Calculated properties

With PBE, we obtain for Nb₂AsP [Pc, No. 7] (+1% uniaxial strain along [010]) a ΔE vs. the undeformed cell of 1.615 meV atom⁻¹ and an applied uniaxial stress (σ > 0 for tension) of 3.250 GPa.